DFT results

YTaAl intermetallic [P4/nmm], neutral Y-site vacancy, 24-atom cell, chemical potentials of the pure elements by r²SCAN+SOC -> formation energy 3.6 eV
Sr4SiGeO8 [Cmmm] by MACE-MPA-0 (machine-learned potential) -> volume 13 Å³ per atom
yttrium nickel selenide (Y5NiSe4) [I4/m], C at the Se position, 1 out of 12 by HSE06 hybrid DFT -> substitution energy 3.3 eV
nickel gallium antimonide (Ni8Ga2Sb), (001)-cut slab, about 11 Å thick, orientation given in the ordered crystal's axes, with cobalt in place of the outermost nickel by HSE06 hybrid DFT -> density of states within about 0.2 eV of the Fermi level 0.273 states/eV per atom, spin polarisation near the Fermi level 24.75 %, largest spin moment on one atom 2.012 μB
LaPtCu4 intermetallic [F-43m] by HSEsol -> density of states within about 0.4 eV of the Fermi level 0.387 states/eV per atom
Bi2S3 [P-1], Mg substituting for Bi (site 2 of 3), 1 in 12 by r2SCAN meta-GGA -> lattice constant a 4.002 Å, lattice constant b 8.971 Å, lattice constant c 11.16 Å, mean distance from the doped site to its 6 nearest neighbours 2.694 Å, change in volume per atom -2.473 %
CrSeI [P21/m], two-dimensional crystal, 2-layer stack by r²SCAN+rVV10 (remark: doubtful) -> mean electron effective mass 0.48 electron masses
calcium hafnium oxide (CaHfO3) [Imma], neutral Ca-site vacancy, 30-atom cell, chemical potentials of the pure elements by MACE-MPA-0 (machine-learned potential) -> formation energy 7.8 eV
beta-Mg2Si, Zr at the Mg position, 1 out of 32 by PET-OMat-S (machine-learned potential) -> substitution energy 0.0 eV
strontium calcium tungsten oxide (SrCaW2O8) [P2] by r2SCAN meta-GGA -> mean electron effective mass 2.68 electron masses
TiW2 intermetallic [I4/mmm] by r2SCAN meta-GGA -> formation energy 0.0 eV per atom
Ta5NbRh2 intermetallic [P-4m2], neutral Ta antisite on the Rh site, 32-atom cell, chemical potentials of the pure elements by r2SCAN meta-GGA -> formation energy 1.4 eV